Calculated properties

Compound; Symmetry; System; Functional; Remark; Result
loss of Cl from SiH3Cl* giving SiH3* + Cl* on Si-terminated MnP-type RhSi(011), axes b < a < c, pre-dosed with 12.6 Si per nm²; -; 1.58 nm² surface supercell; harmonic transition-state theory on r2SCAN+rVV10//rev-vdW-DF2; "the same calculation in rev-vdW-DF2 missed its lab check on clean surfaces' barriers; the surface itself rearranges; the search may have missed a lower arrangement of the layer"; log10(k_rev/s⁻¹) at 300 °C, per site at unit coverages -0.2
α-cristobalite SiO2(101) with 4.9 single silanols per nm²; -; "band of the antisymmetric Mo-Cl stretch of Cl bonded to Mo (the higher in wavenumber of 2 such; one mode per cell) at the reacting site after the step O-MoCl4* + SiH4 → O-MoHCl3* + SiH3Cl (earlier: MoCl5 binds at O-H and loses Cl as HCl), 1.6 nm² cell"; r2SCAN+rVV10; "such values missed their lab check in r2SCAN+rVV10; noisy force constants; the product may have lower forms; less sure, as it couples to atoms that were held"; "harm. freq. 411 1/cm; harmonic wavenumber ν̃ of the deuterated analogue (D instead of H) 409 1/cm"
regular N atom (as a self-trapping site) near the interface of SiO2 on Si3N4; -; 3.1 Å from interface 1 in a-Si3N4, coordinated by 3 Si; HISS; "one site in one model; shallow levels aren't counted"; "equilibrium trap charge state with E_F at E_v of a-Si3N4 0.00 e; stable charge state at the CBM of amorphous Si3N4 -2 e"
amorphous Ga2O3; -; "O atom (bonded to 4 Ga; to 3 Ga without the defect; 3.95 Å from the defect) at interstitial H (charge +1; as a hydroxyl; nearest metals Ga at 2.3 Å, Ga at 2.4 Å, Ga at 2.4 Å, Ga at 2.5 Å and Ga at 2.9 Å)"; HSE06 on r2SCAN geometries; "such values missed their lab check; a learned potential made the glass"; ¹⁷O quadrupole coupling constant (C_Q) 1.95 MHz
substitutional P on the Ti site in amorphous Ti42Si8N50; -; sample mean, one value per site; PBEsol on r2SCAN geometries; "not checked against measurements; a learned potential made the glass; some hops differ from the host atom's; sites were chosen for an easy hop of the host's atom"; E_b(solute–V_Ti), neighbouring pair, positive for attraction 0.93 eV
hydroxylated α-Al2O3(1-102) (4.1 terminal OH/nm², 4.1 bridging OH/nm²); -; "band of the rock of CH3 bonded to Si (mixed with the antisymmetric Si-C stretch of CH3 bonded to Si; the 2nd highest in wavenumber of 3 such; 2 modes per cell) at the reacting site after the step O-H* + SiMe3(NMe2) → O-SiMe3* + HNMe2, 1.2 nm² supercell"; r2SCAN+rVV10; the product may have lower forms; fraction of the band's vibrational character from the assigned motion 57 %
amorphous InGaZnO4 with 6.9 OH per nm²; -; band of the Si-H stretch of SiH2 bonded to two O (2 modes per cell) at the reacting site after the step O-SiH2(NHtBu)* + H2O → O-SiH2(OH)* + tBuNH2 (earlier: SiH2(NHtBu)2 binds at O-H and loses NHtBu as tBuNH2), 1.2 nm² cell; r2SCAN+rVV10; "one small patch, and a learned potential made the glass; the product may have lower forms"; "bond length averaged over the stretching bonds 1.481 Å; longitudinal Cartesian force constant between the bonded atoms 16.6 eV/Å²"
hexagonal gallium nitride; -; Fe dopant on a Ga site adjacent to a Mg dopant on a Ga site, charge 0, spin 2, about Cs symmetry, nucleus: Mg with 4 N at 2.02 to 2.14 Å, part of the defect, 3.15 Å from the atom with the most spin; DD-PBE0 on HSE06 geometries; -; "C_Q(²⁵Mg) 8.81 MHz; integrated spin magnetization in the atom's Voronoi volume 0.000 electrons"
diamond cubic silicon; -; substitutional Au adjacent to substitutional Se, charge +2, spin 1/2, about Cs symmetry, nucleus: Si with 4 Si at 2.35 to 2.36 Å, 3.74 Å from the atom with the most spin; r2SCAN on HSE06 geometries; -; integrated spin magnetization in the atom's Voronoi volume 0.022 electrons
Ru in place of W at the WSi2(110) (tetragonal) / TaN(0001) (WC-type, Ta-terminated) coincidence interface; -; areal solute density 1/0.71 nm⁻², commensurate 4:9 surface cells, θ = 0.2°, ε(TaN) = 3.1%, 2.3%; PBEsol; "the same calculation in r2SCAN missed its lab check; an idealized interface, with no sites tried inside the TaN; the conductor would break within itself first"; change in ideal work of separation per segregant atom, Rice-Wang thermodynamic model, segregant on the TaN fracture surface (negative if embrittling) 2.08 eV
monoclinic zirconia; -; Ti dopant on a Zr site adjacent to an O self-interstitial, charge +1, spin 1/2, about C1 symmetry, nucleus: O with 1 O at 1.35 Å and 3 Zr at 2.20 to 2.78 Å, part of the defect and with the most spin; PBEsol on HSE06 geometries; the sign means little, as η is near 1; quadrupolar coupling constant χ of oxygen-17 12.1 MHz
γ-InSe:Si (R3m) with 6.25% of In replaced by Si (1.1 × 10^21 cm^-3); -; bulk layered crystal, periodic neutral dopants, site beside 3 Se and 1 In (upper half of its layer, along z), undoped r2SCAN+rVV10 lattice, site symmetry 3m, no SOC; HSE06 on r2SCAN+rVV10 geometries; "this method missed its lab check; another form is close in energy, and other methods may prefer it"; calculated shift in band-gap energy when the undoped host is given as many electrons, balanced by a uniform positive background charge -0.038 eV
gas-phase abstraction reaction of SiCl(CH3)3 with OH to give SiCl(CH2)(CH3)2 and H2O; -; -; ωB97X-D3(BJ); -; "activation entropy ΔS‡ at 298 K and 1 bar for the doublet pathway from isolated reactants -125.6 J/(mol K); change in zero-point energy on going from the free reactants to the doublet transition state -5.9 kJ/mol"
N diffusion along the symmetrical [1-10] tilt boundary (Σ = 3, (112) boundary plane) in face-centred cubic Cu; -; -; RPBE; the same calculation in r2SCAN missed its lab check; "energy of substitutional N above the most favourable N configuration there 0.43 eV; relative energy of interstitial N, referenced to the most stable N state there 0.00 eV"
gas-phase protolysis MoHCp(CO)3 + N2H4 → MoH(NH2NH)(CO)3 + CpH; -; -; transition-state theory with Eckart tunneling on ωB97M-V//ωB97X-D3(BJ); this method missed its lab check on rates; "log10 of the per-collision reaction probability at 100 °C in the high-pressure limit -26.2; log10 of the per-collision reaction probability at 200 °C in the high-pressure limit -21.9; log10 of the per-collision reaction probability at 300 °C in the high-pressure limit -19.0; log10 of the per-collision reaction probability at 400 °C in the high-pressure limit -17.0"
B1 magnesium oxide; -; Li dopant on a Mg site adjacent to a N dopant on an O site, charge +3, spin 1/2, about Cs symmetry, nucleus: O with 1 N at 1.36 Å and 4 Mg at 2.13 to 2.41 Å, 1.36 Å from the atom with the most spin, mean of 2 alike; HSE06; -; "oxygen-17 hyperfine interaction tensor eigenvalue closest to zero 9.94 MHz; oxygen-17 hyperfine interaction tensor eigenvalue with the middle absolute value 12.4 MHz; principal component of A(¹⁷O) with the largest absolute value -78.2 MHz; A_iso^core(¹⁷O) 22.5 MHz"
SiH3CH3* → CH3* + SiH3* on the Co/Si-terminated CoSi(100) surface with 0.6 iPr-dad nm⁻² preadsorbed; -; 1.56 nm² cell, iPr-dad: 1,4-diisopropyl-1,4-diazabutadiene; RPBE//rev-vdW-DF2; "an adsorbed state may be short-lived; it may split as it lands; the barrier may be too high, as the path starts above the reactants' lowest state"; E_TS − E_IS, with the adsorbed reactant as initial state 1.28 eV
gaseous Co(EtCp)F; -; name: (ethylcyclopentadienyl)fluorocobalt; binary-encounter-Bethe (BEB) theory on Hartree-Fock orbitals with an ωB97M-V threshold; "not checked against measurements; its ionization threshold is unsure"; "70 eV total electron ionisation (EI) cross-section 18.2 Å²; 100 eV total electron ionisation (EI) cross-section 18.2 Å²; 200 eV total electron ionisation (EI) cross-section 15.3 Å²; 500 eV total electron ionisation (EI) cross-section 9.44 Å²; 1000 eV total electron ionisation (EI) cross-section 5.87 Å²"
the reaction IrF6* → IrF5* + F* on Si-terminated IrSi(011) (axes b < a < c) precovered with 7.6 I per nm²; -; 1.57 nm² cell; harmonic transition-state theory on optB88-vdW//rev-vdW-DF2; "the same calculation in rev-vdW-DF2 missed its lab check on clean surfaces' barriers; the layer rearranges into a higher form than its reference, and a lower one may exist; may be too fast, as any rise to the separated fragments isn't counted"; "base-10 logarithm of the forward reaction rate constant in s⁻¹ at 200 °C 10.3; base-10 logarithm of the forward reaction rate constant in s⁻¹ at 300 °C 10.7; base-10 logarithm of the forward reaction rate constant in s⁻¹ at 400 °C 11.0"
a-InGaO (In:Ga = 1:1); -; Ga atom (bonded to 4 O at 1.83 to 1.90 Å), undefected host, quenched structure no. 8; r²SCAN; "such values missed their lab check; a learned potential made the glass; the sign means little, as η is near 1"; "⁷¹Ga NMR quadrupolar coupling parameter C_Q -9.4 MHz; asymmetry parameter of the nuclear quadrupole interaction 0.94"
a single Fe adatom at a close-packed step of Ta(110); -; -; r2SCAN+rVV10; "this method missed its lab check on barriers; the slab's magnetism may be an artefact"; "interlayer hopping barrier E_a, upper step edge → lower terrace 1.238 eV; step-descent barrier by exchange, from the upper step edge 0.663 eV"
rutile germanium dioxide; P42/mnm; W dopant on a Ge site, defect charge +1, spin moment 1 μ_B, scattering by free carriers excluded, direction-averaged; r2SCAN + T-matrix and Boltzmann transport; "this method missed its lab check on dopants that give free carriers; the defect's scattering is probably a little low; leaves out scattering by the defect's spin or reorientation"; "lattice contribution to the thermal conductivity at 300 K with 1 × 10¹⁷ defects per cm³ 53.5 W/m-K; phonon thermal conductivity at 300 K and a defect density of 1 × 10¹⁸ cm⁻³ 53.2 W/m-K; lattice thermal conductivity at 300 K for a defect concentration of 1 × 10¹⁹ cm⁻³ 51.0 W/m-K; lattice heat conductivity for 1 × 10²⁰ defects per cubic centimetre at 300 K 40.4 W/m-K; κ_lat(300 K) at a defect concentration of 1×10²¹ cm⁻³ 20.8 W/m-K"
the reaction MoO2(acac)2* → MoO(acac)2* + O* on Mo(110) precovered with 14.3 Zn per nm²; -; 1.75 nm² cell, acac: acetylacetonate; RPBE//rev-vdW-DF2; it binds differently on the clean surface; ΔΔE_TS (covered − clean, each vs. gas phase) 4.54 eV
a-InGaZnO (In:Ga:Zn = 2:3:1); -; "Ga atom (neighbours O at 1.83, 1.87, 1.93, 2.03 and 2.09 Å; nearest metal Ga at 3.01 Å; 2.85 Å from the defect) at interstitial H (charge +1; as a hydroxyl; nearest metals Ga at 2.6 Å, Ga at 2.6 Å, In at 2.7 Å, Zn at 2.8 Å and Ga at 2.8 Å)"; HSE06 ΔSCF on r2SCAN geometries; "not checked against measurements; a learned potential made the glass; includes a lasting rearrangement of the glass; without the cell's charged background, about 0.2 eV higher per unit of positive charge"; E_B(Ga 2p) − ⟨E_B(Ga 2p, defect-free film)⟩ 0.00 eV
the transition state of the gas-phase ligand exchange SiH3F + BH3 → SiH4 + BH2F; -; singlet path; ωB97X-D3(BJ); -; "Si···F separation in the bond undergoing cleavage 1.86 Å; Si–F Mayer BO (bond being broken) 0.54; B···H separation in the bond undergoing cleavage 1.29 Å; B–H Mayer BO (bond being broken) 0.56; forming Si–H bond length 1.72 Å; MBO(Si···H) for the bond being formed 0.42"
aqueous reaction of HF2⁻ and NH4⁺ with Si(NHSiH3)2(NH2)-NHSiH3 (a model cluster for Si3N4) that breaks the Si–N bond; -; associative reaction path, 1 M etchant as a preformed complex, 3 added explicit waters; PBE0-D3(BJ)/SMD//B3LYP-D4; "this method missed its lab check; probably overstates the barrier, as another protonated group would leave first; ωB97M-V's Si-N barriers are far below those from measured etch rates"; "Gibbs free energy barrier at 25 °C (largest rise from the reactants or any preceding minimum) 43.2 kJ/mol; log10(k_Eyring/s⁻¹) per bond at 25 °C with 1 mol/L pre-associated etchant 5.2"
zinc-blende boron nitride; -; Mo interstitial defect, neutral defects at 1e20 cm⁻³; HSE06 (partly with r2SCAN force constants) + T-matrix and Boltzmann transport; "the same calculation in r2SCAN missed its lab check; from a small supercell, whose images affect the defect strongly"; "mean defect-induced phonon scattering rate at 3 THz 9.7 ns⁻¹; mean defect-induced phonon scattering rate at 4 THz 70 ns⁻¹; mean defect-induced phonon scattering rate at 6 THz 640 ns⁻¹; mean defect-induced phonon scattering rate at 8 THz 430 ns⁻¹; mean defect-induced phonon scattering rate at 12 THz 350 ns⁻¹; mean defect-induced phonon scattering rate at 16 THz 280 ns⁻¹"
Al(CH₃CH(CH₂)CH₃)2Cl(ads) on Ni₂Al₃(101̄1) (Al termination); -; -; detailed balance with unit sticking on optB88-vdW//rev-vdW-DF2; the same calculation in rev-vdW-DF2 missed its lab check on binding energies; "lg(k_des/s⁻¹) at T = 200 °C -4.0; lg(k_des/s⁻¹) at T = 300 °C -0.1; lg(k_des/s⁻¹) at T = 400 °C 2.6"
organosilicate glass (SiCOH) with CH2 as a quarter of its bridges (modelled as Si32C16O48H32); -; reaction Si-C + H2S → Si-SH + H-C of one molecule with one Si-C bond, at one 1.86 Å bond picked as typical, with the attacked Si bonded to 2 O and 2 C, and the leaving C to 2 H and 2 Si at angles of 107°, 110° and 115° to the bond; r2SCAN+rVV10; "not checked against measurements; the glass is a bond-switching model"; energy of the unreacted molecule adjacent to the bond vs. the isolated molecule and guest-free glass -0.48 eV
Ruddlesden-Popper Sr5Ti4O13 with 4 Ba for Sr in 2 formula units; -; lowest arrangement found, stress-free, space group Fmm2; DD-PBE0 on r2SCAN+rVV10 geometries; not checked against measurements; calculated electronic band gap 3.3 eV
bixbyite In2O3; Ia-3; Br on O's site, net spin 1 μB at charge +2 and 0 μB at charge +1; DD-r2SCAN; "the host also self-traps holes; such values missed their lab check"; vertical valence-band-to-defect transition energy, initial charge +2 2.21 eV
a-InZnO (In:Zn = 1:3); -; "Zn atom (with a share of the trapped electrons; neighbours O at 1.93 and 1.97 Å; nearest metal Zn at 2.37 Å; 1.53 Å from the defect) at an O vacancy with one H 3.2 Å away (charge -1; as H on metal; the missing O was bonded to 4 Zn; the metals nearest to the vacant site are Zn at 1.5 Å, Zn at 1.6 Å, Zn at 2.0 Å, Zn at 2.7 Å and Zn at 3.2 Å)"; HSE06 on r2SCAN geometries; "such values missed their lab check; a learned potential made the glass; it may ionize in a larger cell; metals trap two of the electrons, and in HSE06 such forms are almost never as stable as charge +1"; "QCC C_Q for Zn-67 45.7 MHz; asymmetry parameter of the nuclear quadrupole interaction 0.23"